{"formula": "MnCo3Al2Ga2", "sg": "P4mm", "xc": "MACE-MPA-0 (machine-learned potential)", "energy difference ΔE with respect to the P4/mmm arrangement having 8% dissimilar-atom pairs [meV/atom]": -6.129}